* pristine (1̄11) facet of m-ZrO₂, surface O atom (bonded to 3 Zr, and to Zr of the adsorbate; 0.5 Å below the adsorbate-free surface's top heavy atom; one of 2 alike) beside reacted Zr(NMe2)4 (split into C6H18N3Zr (on O and Zr) and C2H6N (on Zr)), coverage 0.75 per nm²: r²SCAN+rVV10 (remark: other products may be lower) length of the shortest oxygen–zirconium bond 2.22 Å, O-Zr bond length (max) 2.34 Å, substrate–adsorbate bond distance d(O–Zr) 2.28 Å